DFT results

harmonic transition-state theory on RPBE//rev-vdW-DF2 predicts that the reaction NiCp(NO)* → Ni(cyclo[CCHCHCHCH])(NO)* + H* on Ni-terminated δ-Ni2Si(100) (axes b < a < c) precovered with 15.3 Si per nm² (A = 1.05 nm²) (remark: the surface itself rearranges; an adsorbed state may be short-lived; a lower path, on which other bonds change too, may exist) has a base-10 logarithm of the per-site reverse rate constant in s⁻¹ at 300 °C and unit coverages of -8.3.
HSE06 hybrid DFT predicts that Ir<sub>Sr</sub> in cubic strontium titanate (Pm-3m) has a zero-phonon line energy E<sub>ZPL</sub> for capture of an electron by the defect with charge +2 of 1.81 eV, a d<sub>FC</sub> (electron capture, initial charge state +2) of 0.82 eV, a mean phonon energy E<sub>ph</sub> for capture of an electron by the +2 charge state of 82 meV, a lower limit on the Huang–Rhys factor for electron capture by a center of charge +2 of 10.0, a classical CC-diagram barrier to nonradiative electron trapping by a defect of charge +2 of 0.30 eV and a vertical emission energy for radiative electron capture by the +2 state of 0.99 eV.